Computed values

LAK on r2SCAN geometries gives an O atom (bonded to 2 In and 1 Zn; 3.73 Å from the defect) at interstitial H (charge -1; as a hydroxyl; nearest metals Zn at 2.4 Å, In at 2.5 Å, Zn at 2.5 Å, Zn at 2.9 Å and Ga at 3.1 Å) in low-density a-InGaZnO₄ (ρ = 4.75 g/cm³) (remark: such values missed their lab check; a learned potential made the glass; metals trap two of the electrons, and in HSE06 such forms are almost never as stable as charge +1) a quadrupole coupling C_Q of ¹⁷O of 4.15 MHz.